Compound & Space group & Functional & Remark & ΔE (vs. P21/m phase) [meV/atom] \\
\hline
KHCl$_{2}$ & R$\bar{3}$m & rev-vdW-DF2 & - & 10.44 \\
AlSBr & C2/m & MS0 & doubtful: it includes the strain energy of another functional's geometry & -5.86 \\
AuAg & P4/nmm & RPA@r2SCAN & doubtful: it includes the strain energy of another functional's geometry & 42.13 \\